When Au3AgSn4 in Pmma is calculated with MS2, the electronic DOS in a window of about ±0.4 eV centered on the Fermi energy is 0.364 states/eV per atom.
When P4As in I4/mmm is calculated with AM05, the electronic DOS in a window of about ±0.2 eV centered on the Fermi energy is 0.356 states/eV per atom.
We ran vdW-DF-cx on ZrHf3O8 in P2/m and found that its hole eff. mass (directional harmonic avg.) is 1.998 mₑ.
We ran DFT (PBE) on MnWF6 in R-3 (+1.6% biaxial strain in the (0001) plane) and found that its electronic DOS in a window of about ±0.2 eV centered on the Fermi energy is 0.816 states/eV per atom, its spin polarisation in the vicinity of the Fermi level is -100 % and its largest on-site spin moment is 4.518 μ_B.
We ran MACE-MPA-0 (machine-learned potential) on LaTiO2S in P4/mmm and found that its bulk modulus B_0 is 150 GPa.
When ScInAlN3 in Imm2 is calculated with DFT (PBE), the longest Sc–X distance (X = first-shell neighbor) is 2.325 Å.
We ran SevenNet-l3i5 (machine-learned potential) on Pd3Ni3Si2 in Pmmm (remark: without LO-TO splitting) and found that its maximum zone-center phonon frequency (no LO-TO splitting) is 272 cm^-1.
We ran MACE-MPA-0 (machine-learned potential) on WMoO4 in P2/c (remark: doubtful: it relaxed to a cell whose proportions differ from the given one's by over 8%; without LO-TO splitting) and found that its maximum zone-center phonon frequency (no LO-TO splitting) is 665 cm^-1.